DFT results

rhombohedral scandium oxide in R-3c | rigid-ion Morse (force field) | total energy with respect to the C2/m structure -85.28 meV per atom
AsSb in P21/m | HSE06+D3(BJ) (remark: doubtful: it includes the strain energy of another functional's geometry) | total energy with respect to the C2/m structure 127.7 meV per atom
wurtzite indium antimonide in P6₃mc | DFT (PBEsol) | total energy with respect to the C2/m structure -136.9 meV per atom
hexagonal SnSi₂ in P6/mmm | r2SCAN+SOC (remark: doubtful: it includes the strain energy of another functional's geometry) | total energy with respect to the C2/m structure 137.8 meV per atom
tetragonal CaCu₂Sn₂ in I4/mmm | SevenNet-0 (machine-learned potential) | total energy with respect to the C2/m structure 55.44 meV per atom
orthorhombic carbon in Cmcm | PET-MAD-S 1.6 (machine-learned potential) | total energy with respect to the C2/m structure 90.77 meV per atom
cubic copper(II) sulfide in F-43m | PET-MAD-S 1.6 (machine-learned potential) | total energy with respect to the C2/m structure -86.24 meV per atom
hexagonal cobalt monogermanide in P6₃/mmc, initial space group P63/mmc | DFT-LDA (remark: doubtful: it includes the strain energy of another functional's geometry) | total energy with respect to the C2/m structure 59.98 meV per atom